Calculated properties

Q: What does PBE+D3(BJ) give for ordered Cd0.25Hg0.25Zn0.5Te [Cm]?
A: The effective mass of electrons is 0.04 m₀.

Task: estimate the PBE+D3(BJ) result for ZrSnS2Se2 [P3m1].
Answer: effective mass of electrons 0.51 m₀

Task: estimate the AM05 result for Ge2ZrSnO6 [P4/mmm].
Answer: effective mass of electrons 0.29 m₀

Q: What does revTPSS give for KSn4P3O12 [R3c] (+1.2% biaxial strain parallel to (0001)) (remark: doubtful: the result may have an error that comes from the set-up or the analysis)?
A: The effective mass of electrons is 1.40 m₀.